| crystal | case | theory | normal kinetic energy of the S atom at 9.38 fs [eV] | normal kinetic energy of the S atom at 21.23 fs [eV] | normal kinetic energy of the S atom at 37.96 fs [eV] | normal kinetic energy of the S atom at 57.39 fs [eV] | normal kinetic energy of the S atom at 87.11 fs [eV] |
|---|---|---|---|---|---|---|---|
| (110)-oriented molybdenum with 10.7 × 10¹⁴ sulfur atoms/cm² added to its bare surface | recoil ejection of S from the surface, outermost S atom with 3 S-Mo bonds to the surface, 5.605 eV recoil along the outward surface normal, 0.84 nm² cell, 0 K, single trajectory | r2SCAN molecular dynamics | 4.34 | 2.43 | 1.12 | 0.63 | 0.39 |